Calculated properties

the reaction Al(Me-amd)* → Al* + Me-amd* on Al-terminated Ni2Al3(10-11), Me-amd: N,N'-dimethylacetamidinate by RPBE//rev-vdW-DF2 (remark: this method puts whole depositions too far uphill) → reaction energy (each species adsorbed separately) -1.06 eV
Rh(111) clean surface, reaction ZnEt* → Zn* + Et* (further dissociation; following ZnEt2 → ZnEt* + Et*; the grafted Zn is bonded to three Rh of the surface), 0.99 nm² cell by r²SCAN+rVV10 (remark: not checked against measurements; r2SCAN+rVV10's magnetism here may be an artefact) → reaction energy 0.15 eV, reaction energy (to the product, at the best site found) -0.01 eV
decomposition of surface-bound CH3CH2I to surface-bound C2H5 and I on Mo(110) with 1.8 coadsorbed CH2CHCHCH2 per nm², 1.12 nm² cell by r²SCAN+rVV10//rev-vdW-DF2 (remark: not checked against measurements; the layer has a lower arrangement that the search missed) → reaction energy (each species adsorbed separately) -2.37 eV
unmodified α-Al2O3(0001) surface, ligand transfer O* + PCl3 → O-PCl2* + Cl*, which hands Cl to a top Al atom (originally bonded to 3 O), 1.37 nm² cell by rev-vdW-DF2//r²SCAN+rVV10 (remark: not checked against measurements; other bonds change too) → reaction energy (from the separated reactants to the product) -4.49 eV
hydroxylated hexagonal La2O3(0001), with 10.0 OH per nm², reaction O-H* + InMe3 → O-InMe2* + CH4 (first ligand exchange), 1.20 nm² cell by rev-vdW-DF2//r²SCAN+rVV10 (remark: not checked against measurements; other bonds change too) → reaction energy (from the separated reactants to the separated products) -1.72 eV, reaction energy (from the separated reactants to the adsorbed products, before desorption) -1.88 eV, desorption energy of the gaseous product 0.16 eV
SiO2 glass with six Si atoms per OH group (represented by Si36O75H6), reaction Si-OH + HBr → Si-Br + H2O of one molecule with one Si-OH bond, at one 1.61 Å bond picked as typical, with the attacked Si bonded to 4 O, and the leaving O to 1 H and 1 Si at an angle of 121° to the bond by rev-vdW-DF2 on r²SCAN+rVV10 geometries (remark: the same calculation in r2SCAN+rVV10 missed its lab check on reaction energies; the glass is a bond-switching model; includes a lasting rearrangement of the glass) → reaction energy (from the free gas and the empty glass, with the by-product removed to the gas, negative if favourable) 0.65 eV
bare β-Si3N4(10-10), etch step CCl4(g) → CCl3 (near the surface, with no covalent bond to it) + Cl (on 1 Si), with the surface's N-Si and N-Si parted (CCl4 breaking its C-Cl bond), 1.32 nm² cell by rev-vdW-DF2//r²SCAN+rVV10 (remark: not checked against measurements; a lower product lies off this path) → reaction energy (from the separated reactants to the product) -2.08 eV
(01-12) GaF3 at the fivefold site, ligand transfer F* + AlCl(CH3)2 → Cl* + AlF(CH3)2, which hands Cl to a top Ga atom (originally bonded to 5 F; already with 2 Cl in place of as many F), 2.01 nm² cell by rev-vdW-DF2//r²SCAN+rVV10 (remark: not checked against measurements; other bonds change too; the ligand ends on another atom) → reaction energy (from the separated reactants to the separated products) -0.54 eV
NH3* + O* → NH2* + OH* over Si/Ti-terminated C54-TiSi2(131), axes labelled so that a < b < c by RPBE//rev-vdW-DF2 (remark: not checked against measurements) → reaction energy (each species adsorbed separately) 0.70 eV
CH2CHCH(CH2)O* dissociation to CH2CCH(CH2)O* + H* at the (100) surface of iridium by optB88-vdW//rev-vdW-DF2 (remark: not checked against measurements) → reaction energy (each species adsorbed separately) -0.01 eV
reaction ScBr* → Sc* + Br* on Sc/Si-terminated ScSi(010) (axes c < a < b) by optB88-vdW//rev-vdW-DF2 (remark: this method puts whole depositions too far uphill) → reaction energy (each species adsorbed separately) 0.48 eV
AlCl2* → AlCl* + Cl* on P-precovered Al/Co-terminated CoAl(110) (5.5 P/nm²), 0.91 nm² cell by RPBE//rev-vdW-DF2 (remark: this method puts whole depositions too far uphill; the program warned about an electronic state; may include the slab's own magnetism) → reaction energy (each species adsorbed separately) 0.84 eV
reaction C6H6* → cyclo[CCHCHCHCHCH]* + H* on Si-terminated tetragonal WSi2(112) precovered with 14.5 Si per nm², 1.24 nm² cell by r²SCAN+rVV10//rev-vdW-DF2 (remark: not checked against measurements; the layer rearranges into a lower form than its reference; an adsorbed state may be short-lived; the surface itself rearranges; the search may have missed a lower arrangement of the layer) → reaction energy (each species adsorbed separately) -0.64 eV
CH2* + NH* formation from CH2NH* on the (210) plane of HfSi with a terminating Si layer (unit cell edges b < c < a) by optB88-vdW//rev-vdW-DF2 (remark: not checked against measurements) → reaction energy (each species adsorbed separately) -1.07 eV
the reaction Hf(N(CH3)2)3(NH3)* → Hf(N(CH3)2)2(NH3)* + N(CH3)2* on Hf/N-terminated HfN(100) by r²SCAN+rVV10//rev-vdW-DF2 (remark: this method puts whole depositions too far uphill) → reaction energy (each species adsorbed separately) -0.49 eV
reaction Al(N(CH3)2)Cl* → AlCl* + N(CH3)2* on Al/Cu-terminated θ-CuAl2(101) by rev-vdW-DF2 (remark: this method puts whole depositions too far uphill) → reaction energy (each species adsorbed separately) 0.24 eV
reaction HCl* + O* → OH* + Cl* on Ni(111) by rev-vdW-DF2 (remark: not checked against measurements) → reaction energy (each species adsorbed separately) -1.47 eV
SiCH3(a) → CH3(a) + Si(a) step on the Ti5Si3(0001) slab with a terminating layer of Si and Ti atoms by r²SCAN+rVV10//rev-vdW-DF2 (remark: not checked against measurements; run without spin, with rev-vdW-DF2's change with spin added; the program warned about an electronic state) → reaction energy (each species adsorbed separately) -0.60 eV
amorphous SiOCN with 11 at.% H (Si40O40N18C10H14 model), reaction Si-C + CH3OH → Si-OCH3 + H-C of one molecule with one Si-C bond, at one 1.91 Å bond picked for a low transition state, with the attacked Si bonded to 1 O and 3 C, and the leaving C to 4 Si at angles of 106°, 107° and 122° to the bond by PBE0-D3(BJ) on r²SCAN+rVV10 geometries (remark: the same calculation in r2SCAN+rVV10 missed its lab check on reaction energies; the glass is a bond-switching model) → reaction energy (from the free gas and the empty glass, negative if favourable) 0.21 eV
reaction Ru(cyclo[CCHCHCHCH])* → Ru* + cyclo[CCHCHCHCH]* on Ru/Si-terminated CsCl-type RuSi(110) precovered with 14.4 Si per nm², 0.97 nm² cell by optB88-vdW//rev-vdW-DF2 (remark: this method puts whole depositions too far uphill; the surface itself rearranges; the layer rearranges into a higher form than its reference, and a lower one may exist; an adsorbed state may be short-lived) → reaction energy (each species adsorbed separately) 0.04 eV
the reaction CCHCHO* + O* → CCHCO* + OH* on Pt(111) by optB88-vdW//rev-vdW-DF2 (remark: not checked against measurements) → reaction energy (each species adsorbed separately) -0.29 eV
As2Se3 with an amorphous structure, reaction Se-Se + H2 → Se-H + H-Se of one molecule with one Se-Se bond, at one 2.37 Å bond picked for a low transition state, with the attacked Se bonded to 1 Se and 1 As, and the leaving Se to 1 Se and 1 As at an angle of 86° to the bond by r²SCAN on r²SCAN+rVV10 geometries (remark: the same calculation in r2SCAN+rVV10 missed its lab check on reaction energies; a learned potential made the glass) → reaction energy (from the free gas and the empty glass, negative if favourable) 0.15 eV
In2O3 with an amorphous structure, reaction In-O + CH3OH → In-OCH3 + H-O of one molecule with one In-O bond, at one 2.24 Å bond picked for a low transition state, with the attacked In bonded to 5 O, and the leaving O to 4 In at angles of 97°, 101° and 135° to the bond by r²SCAN on r²SCAN+rVV10 geometries (remark: the same calculation in r2SCAN+rVV10 missed its lab check on reaction energies; a learned potential made the glass; other bonds change too; the search is unsure in glasses with a metal; the molecule falls apart with no barrier) → reaction energy (from the free gas and the empty glass, negative if favourable) 2.19 eV
cleavage of AlHI* into AlI* and H* on Al/Cu-terminated η2-CuAl(001) (setting with b shortest and a longest) by RPBE//rev-vdW-DF2 (remark: this method puts whole depositions too far uphill) → reaction energy (each species adsorbed separately) 0.13 eV
GeS2 with an amorphous structure, reaction Ge-S + HCl → Ge-Cl + H-S of one molecule with one Ge-S bond, at one 2.22 Å bond picked as typical, with the attacked Ge bonded to 4 S, and the leaving S to 2 Ge at an angle of 106° to the bond by r²SCAN on r²SCAN+rVV10 geometries (remark: the same calculation in r2SCAN+rVV10 missed its lab check on reaction energies; a learned potential made the glass) → reaction energy (from the free gas and the empty glass, negative if favourable) 0.40 eV
clean Si(001)-2×1 with rebonded SB steps, reaction C2H2(g) → C2H2* (addition to dangling bonds; one C atom bonds to each site) at two neighbouring rebonded atoms at a step's foot (bare Si and bare Si), 4.73 nm² cell by HSE06-D3(BJ)//r²SCAN+rVV10 (remark: not checked against measurements; a structure isn't fully relaxed; the steps were kept buckled, though a level form with spins is lower in some methods) → reaction energy (from the separated reactants to the product) -3.29 eV
the reaction HCN* → CN* + H* on Al-terminated NiAl(100) by RPBE//rev-vdW-DF2 (remark: not checked against measurements) → reaction energy (each species adsorbed separately) 0.28 eV
reaction Co(tmeda)Cl2* + Si* → Co(tmeda)Cl* + SiCl* on Si-terminated CoSi2(111), tmeda: tetramethylethylenediamine by optB88-vdW//rev-vdW-DF2 (remark: this method puts whole depositions too far uphill) → reaction energy (each species adsorbed separately) -0.63 eV
reaction MoH2Cp2* → MoHCp2* + H* on Mo/Si-terminated tetragonal MoSi2(110) by rev-vdW-DF2 (remark: this method puts whole depositions too far uphill) → reaction energy (each species adsorbed separately) 0.33 eV
SiO2(101) (α-cristobalite, 4.9 single silanols/nm²), reaction O-GaEt2* + N2H4 → O-GaEt(NHNH2)* + C2H6 (co-reactant's ligand exchange; following O-H* + GaEt3 → O-GaEt2* + C2H6; the grafted Ga is bonded to one O and one OH of the surface), 1.63 nm² cell by HSE06-D3(BJ)//r²SCAN+rVV10 (remark: not checked against measurements) → reaction energy (from the separated reactants to the separated products) -0.55 eV, reaction energy (from the separated reactants to the separated products, at the best site found) -0.74 eV, reaction energy (from the separated reactants to the adsorbed products, before desorption) -0.85 eV, desorption energy of the gaseous product 0.30 eV
Co(0001) clean surface, reaction ZnEt2 → ZnEt* + Et* (dissociative adsorption), 0.84 nm² cell by RPBE//r²SCAN+rVV10 (remark: not checked against measurements) → reaction energy (from the separated reactants to the product) -0.56 eV
otherwise H-covered Si(001)-2×1, with its top layer of Ge, reaction SnH2* → Sn* + H2(g) (elimination from an adsorbed fragment; the group's H leaves with one of its own H atoms) bridging the two atoms of one dimer (Ge and Ge), 2.36 nm² cell by rev-vdW-DF2//r²SCAN+rVV10 (remark: not checked against measurements) → reaction energy (to the separated products) -0.11 eV